First-principles data

- interstitial H near the interface of amorphous Al2O3 on amorphous InGa3Zn2O8, 5.7 Å into the amorphous Al2O3 from interface 2, bonded to 1 O at charge +1, bonded to 2 Al at charge -1: DFT-HSE06 (remark: one site in one model; a metastable level; its depth differs with its charge; this method missed its lab check) (0/-1) charge transition level above the VBM of amorphous InGa3Zn2O8 2.13 eV, trap depth below the conduction band of amorphous InGa3Zn2O8, 0/-1 transition 0.73 eV, (0/-1) charge transition level above the VBM of amorphous Al2O3 1.86 eV, trap depth below the conduction band of amorphous Al2O3, 0/-1 transition 3.58 eV
- an O vacancy with added N near the interface of amorphous HfO2 on amorphous InGa3Zn2O8, 1.0 Å into the amorphous HfO2 from interface 1: DFT-HSE06 (remark: one site in one model; a metastable level; includes a wider rearrangement of the stack; this method missed its lab check) (+3/+2) charge transition level above the VBM of amorphous InGa3Zn2O8 2.78 eV, (+2/+1) charge transition level above the VBM of amorphous InGa3Zn2O8 2.41 eV, (+1/0) charge transition level above the VBM of amorphous InGa3Zn2O8 2.48 eV